DFT results

compound  space group  case  functional  result  expt.
Sr2LuIn3O8  Pmn21  -  DFT-r2SCAN  electron effective mass 0.33 electron masses  -
BiSbAs  P3m1  -  r²SCAN+rVV10  volume 28.9 Å³ per atom  -
RbRuAs  P4/nmm  -  r²SCAN+rVV10  density 4.59 g/cm³; energy above competing phases -8 meV/atom; cohesive energy 3.95 eV/atom; states at Fermi level 0.58 per eV per atom  -
WMoO6  P1  -  DFT-r2SCAN  electronic permittivity 5.51  -
LiCuAl2  P4/mmm  -  DFT-r2SCAN  magnetic moment 0.00 μB per atom  -
Ta2TcOs  Fm-3m  -  DFT-r2SCAN  magnetic moment 0.00 μB per atom  -
NiGeS  P21/c  -  DFT-r2SCAN  volume 15.2 Å³ per atom  -
rhombohedral caesium lead fluoride  -  -  DFT-r2SCAN  formation energy -2.71 eV per atom  -
Ba2Cd(BO3)2  C2/m  -  DFT-r2SCAN  formation energy -2.69 eV per atom  -
SrGaSi  I41md  -  DFT-r2SCAN  magnetic moment 0.00 μB per atom  -
CaGaTeBr3  P3m1  temperature: 300, doping: 19  scattering in proportion to the density of states in r²SCAN with spin-orbit coupling  Seebeck coefficient with 10¹⁹ electrons per cm³ at 300 K, with scattering in proportion to the density of states -176 μV/K; Seebeck coefficient with 10¹⁹ holes per cm³ at 300 K, with scattering in proportion to the density of states 215 μV/K  -
SiN  Pnnm  -  DFT-r2SCAN  density 2.80 g/cm³; cohesive energy 5.71 eV/atom  SiN (phase not stated): density 3.17 g/cm³ (silicocyanogen, (Si2N2)x)